transition-state theory on HSE06-D3(BJ)//r²SCAN+rVV10 run on adsorbate-free Ge0.875Sn0.125(001)-(2×1) with its in-plane lattice constrained to that of Ge (−1.9%), reaction Si2H6(g) → Si2H5* + H* (dissociative adsorption) at the two atoms of one dimer (bare Ge and bare Ge), A = 2.56 nm² per surface cell (remark: r2SCAN+rVV10 missed its lab check on barriers; one random arrangement of the alloy) finished: log₁₀ of the rate of crossing the barrier from the gas, per free site, in s⁻¹, at p = 1 Torr and T = 300 °C = 2.5, log₁₀ of the rate of crossing the barrier from the gas, per free site, in s⁻¹, at p = 1 Torr and T = 400 °C = 2.4, log₁₀ of the rate of crossing the barrier from the gas, per free site, in s⁻¹, at p = 1 Torr and T = 500 °C = 2.3, log k (base 10, s⁻¹) referenced to the adsorbed state, T = 300 °C = 7.0, log k (base 10, s⁻¹) referenced to the adsorbed state, T = 400 °C = 7.7, log k (base 10, s⁻¹) referenced to the adsorbed state, T = 500 °C = 8.3
r²SCAN with semicore states run on a-InGaZnO4 at a low density of 4.75 g/cm³, O atom (bonded to 4 Zn at 1.95 to 2.03 Å), defect-free quenched configuration #2 (remark: such values missed their lab check; a learned potential made the glass) finished: C_Q(¹⁷O) = 3.12 MHz
PBE0-D3(BJ)/SMD//B3LYP-D4 run on cleavage of the Si–N bond of the silicon nitride cluster model Si(NH2)2F-NHSiH3 by H3PO4 in aqueous solution, associative pathway, 2 additional explicit waters, etchant concentration 1 mol/L (remark: this method missed its lab check; in ωB97M-V/SMD it lies below a neighboring minimum, so is no barrier from that side) finished: free energy of the H-transfer transition state TS4 relative to the isolated reactants at 25 °C = -67.2 kJ/mol, G(TS5) − G(separated reactants) for H transfer at 25 °C = -69.1 kJ/mol
HSE06 on r²SCAN+rVV10 geometries run on perovskite modification of SrHfO3, (001) film, +2% biaxial epitaxial strain, Pnma (remark: not checked against measurements) finished: calculated bandgap = 5.69 eV
ωB97M-V//ωB97X-D3(BJ) run on the gas-phase dissociation ZnH(NMe2)⁺ → ZnH + NMe2⁺ (remark: not checked against measurements; unsure, as CCSD(T) disagrees; a ground state's spin is unsure; the ion is taken intact, though it has a lower isomer) finished: ΔE_diss(0 K) = 4.22 eV
r2SCAN meta-GGA run on NiSi [Pnma, orthorhombic], freestanding (010) thin film (t = 1.17 nm), 7 monolayers finished: density of states at the Fermi level = 0.314 states/(eV atom)
r2SCAN meta-GGA run on diffusion of the Al interstitial or interstitialcy along the Σ5 (001) twist grain boundary in diamond-cubic Si, net charge +1 e (remark: not checked against measurements; no finite-size charge correction; not relaxed in its magnetic state) finished: lowest activation energy for migration along the boundary minus that in the bulk = 0.34 eV
DFT-LDA run on silicon-doped tetragonal HfO2 (P42/nmc) at 12.5% cation substitution, dopants stacked in consecutive adjacent cation planes normal to the polar structure's c axis, Hf28Si4O64 supercell, cell shape and volume relaxed to zero stress (remark: not checked against measurements; the tetragonal cell is distorted, and is tetragonal only on average; the atoms moved further after the cell was relaxed, which leaves some stress) finished: one third of the trace of the optical dielectric tensor = 4.96
ωB97M-V/SMD//B3LYP-D4 run on aqueous-phase silicon–oxygen bond scission by HF with H3O⁺ participation in silicon oxynitride modeled as the Si(OSiH3)2(NH2)-OSiH3 cluster, associative mechanism, 3 additional explicit waters, preformed etchant complex at 1 mol/L (remark: this method missed its lab check; probably overstates the barrier, as another protonated group would leave first) finished: Gibbs energy of activation at 25 °C taken as the largest increase from the reactants or any preceding minimum = 38.9 kJ/mol, log10 of the Eyring rate constant per bond (s⁻¹) at 25 °C and 1 M preassociated etchant = 6.0
r²SCAN+rVV10 run on a 6-atom Cu cluster on hydroxylated monoclinic HfO2(-111), with 2.3 terminal OH and 2.3 bridging OH per nm², lowest heaped or upright form finished: min. d(Cu–Cu), intracluster = 2.27 angstrom, shortest distance to a surface O atom = 1.95 angstrom, cluster net charge from Bader analysis = 0.26 e, Σm_Hirshfeld over the cluster atoms (spin only) = 0.0 μB, E_adh (vs. isolated cluster at its as-adsorbed geometry, positive if bound) = 4.83 eV
ωB97M(2)//PBE0-D3(BJ) run on gas-phase reaction W(OiPr)6 → W(OH)(OiPr)5 + propene (remark: not checked against measurements) finished: enthalpy of activation at 298 K (one step) = 228.6 kJ/mol
LDA on r²SCAN geometries run on Ga2O3 [C2/m, monoclinic], glide by [010] on the (100) slip plane, 1.82 Å separation of the atomic planes across the slip cut, lattice constants a > c > b (remark: not checked against measurements) finished: unstable stacking fault energy γ_usf with in-plane relaxation also allowed = 1352 mJ/m²
ωB97M-V//ωB97X-D3(BJ) run on gas-phase DI channel e⁻ + SiH(OH)2 → 2e⁻ + Si(OH)2⁺ + H (remark: not checked against measurements) finished: 0 K thermochemical limit for the reaction = 10.67 eV
transition-state theory with Eckart tunneling on PBE0-D3(BJ)//ωB97X-D3(BJ) run on ligand-exchange pathway from ReF6 + Al(CH3)3 to Re(CH3)F5 + Al(CH3)2F in the gas phase (remark: not checked against measurements; strong spin-orbit coupling is left out) finished: log10 of the high-pressure-limit rate constant (cm³ molecule⁻¹ s⁻¹) at 100 °C = -18.1, log10 of the high-pressure-limit rate constant (cm³ molecule⁻¹ s⁻¹) at 200 °C = -17.4, log10 of the high-pressure-limit rate constant (cm³ molecule⁻¹ s⁻¹) at 300 °C = -16.9, log10 of the high-pressure-limit rate constant (cm³ molecule⁻¹ s⁻¹) at 400 °C = -16.6
rev-vdW-DF2 run on near-surface O out-diffusion in Rh(111), O coverage 1.8 nm⁻², lowest-energy subsurface site (depth ≤ 2.15 Å) → lowest-energy adsorption site finished: overall energy barrier without zero-point correction = 0.47 eV, ZPE-corrected barrier minus uncorrected barrier = -0.04 eV, rate prefactor ν at 300 °C = 9.8e+12 s⁻¹
CCSD(T)//ωB97X-D3(BJ) run on gas-phase dissociative electron attachment e⁻ + Se(SiMe3) → Se + SiMe3⁻ (remark: not checked against measurements) finished: 0 K thermochemical limit for the reaction = 2.47 eV
ωB97M-V//ωB97X-D3(BJ) run on gas-phase dissociation ZnMe2(SMe2)⁺ → ZnMe(SMe2)⁺ + CH3 (remark: not checked against measurements) finished: ΔE_diss(0 K) = 0.40 eV
r2SCAN meta-GGA run on rutile SnO2 [P42/mnm, tetragonal], H in an interstitial position paired with a vacancy on the O sublattice (H_i–V_O), q = +1, C2v (remark: the H fills the vacancy) finished: mean separation of the defect's hydrogen atom from 3 neighbouring tin atoms = 2.140 angstrom, total spin magnetic moment = 0 μB
ωB97M-V/SMD//B3LYP-D4 run on aqueous oxidation of the Si-Si bond of Si(OSiH3)(SiH3)2-SiH3 (a cluster model of silicon under its native oxide) by H2O2, 3 extra explicit H2O, [etchant] = 1 M, multistep oxidation pathway (remark: this method missed its lab check) finished: ΔE_elec of the reactant complex vs. separated reactants = -29.2 kJ/mol, ΔE_elec of TS1 (Si–O formation, 2 H transfers) vs. separated reactants = 24.0 kJ/mol, electronic energy of the intermediate adduct with respect to the isolated reactants = 22.5 kJ/mol, electronic energy of the second transition state relative to the separated reactants (Si-O forms, Si-Si breaks, O-O breaks and H transfer) = 50.6 kJ/mol, electronic energy of the post-reaction complex with respect to the separated reactants = -552.0 kJ/mol
ωB97M-V//r²SCAN+rVV10 run on CF3COOH on amorphous SiO2 with 4.1 Si-CH3 groups/nm², 0.69 intact molecules per nm² (remark: not checked against measurements; one small patch, and a learned potential made the glass) finished: E_ads (negative for stable adsorption) = -0.71 eV
r2SCAN meta-GGA run on amorphous mixed oxide of indium, gallium and zinc in the atomic proportions 4:2:3, O atom (bonded to 2 In, 1 Ga and 1 Zn; 3.07 Å from the defect) at an O vacancy holding two H (charge +2; as one H on metal and a hydroxyl; the missing O was bonded to 3 In; nearest metals In at 2.1 Å, In at 2.5 Å, Zn at 2.8 Å, In at 2.9 Å and Zn at 3.4 Å) (remark: such values missed their lab check; a learned potential made the glass) finished: C_Q(¹⁷O) = 2.70 MHz, ηQ = 0.51
RPBE run on HCl on O-precovered Pt(111) (quarter monolayer, fcc hollows, 2×2 periodicity), coverage 0.94 per nm², reacted: split into Cl (on Pt) and H (on O), 1 Cl-H bond opened (remark: not checked against measurements; other products may be lower) finished: E_ads for reactive adsorption from the gas phase (negative if exothermic) = -0.34 eV
rev-vdW-DF2 run on single F-for-Si substitution 0.6 Å under the mixed Co–Si termination of CoSi(100), structural relaxation displaces fluorine from the site (remark: this method missed its lab check on pure metals; metastable, as the impurity lies lower away from the site) finished: ΔE_seg (this site minus the equivalent site at 4.4 Å depth) = -2.45 eV
ωB97M-V//ωB97X-D3(BJ) run on the gas-phase dissociation SiMe2Cl2 → SiMeCl2 + CH3 (remark: not checked against measurements) finished: bond dissociation energy (BDE) at 0 K = 4.06 eV